DFT results

| Crystal | Case | Functional | Remark | Result |
|---|---|---|---|---|
| SiO2(101) (α-cristobalite, 4.9 single silanols/nm²) | reaction Zr-O-H* + GaMe3 → Zr-O-GaMe2* + CH4 (next cycle's ligand exchange; following O-H* + ZrCl4 → O-ZrCl3* + HCl and then O-ZrCl3* + H2O → O-ZrCl2(OH)* + HCl and then O-ZrCl2(OH)* + H2O → O-ZrCl(OH)2* + HCl and then O-ZrCl(OH)2* + H2O → O-Zr(OH)3* + HCl; the grafted Zr is bonded to one O and one OH of the surface), cell area 1.63 nm² | HSE06-D3(BJ)//r²SCAN+rVV10 | not checked against measurements | ΔE_ads of the pre-reaction complex (negative when bound) -0.84 eV; energy of reaction ΔE_r (reactants and products both separated) -1.43 eV; reaction energy at the best site found, after byproduct desorption and relative to the separated reactants -1.53 eV; energy change on going from infinitely separated reactants to surface-bound products, before any desorb -1.56 eV; volatile by-product desorption energy 0.13 eV |
| Ge(100)-(2×1), with one H on each dimer atom | etch step (*Ge)2(*GeH)GeBr + H2O(g) → (*Ge)2GeBr(OH) + *GeH2 (H2O breaking the Ge-Ge dimer bond), 1.28 nm² cell | RPBE//r²SCAN+rVV10 | not checked against measurements | ΔE_ads prior to reaction (< 0 when bound) 0.03 eV; product energy relative to the separated reactants 0.62 eV |
| clean Si(111)-(2×2) adatom reconstruction | reaction SiH2I2(g) → SiH2I* + I* (dissociative adsorption; SiH2I goes to the Si rest atom and I to the Si adatom) at an adatom and the nearest rest atom (bare Si and bare Si), 1.54 nm² supercell | rev-vdW-DF2//r²SCAN+rVV10 | not checked against measurements | adsorption energy of the reactant before it reacts (negative values mean binding) -0.62 eV; reaction energy from separated reactants to product -2.27 eV |
| β-Si3N4(0001) (NH2: 6.0 nm⁻², NH: 6.0 nm⁻²) | etch step (*N)2(*NH)SiH + HCl(g) → (*N)2(*NH)SiCl + H2(g) (HCl replacing H), cell area 1.50 nm² | rev-vdW-DF2//r²SCAN+rVV10 | not checked against measurements; a proton is already shared or passed in the adsorbed state | ΔE_ads prior to reaction (< 0 when bound) -1.06 eV |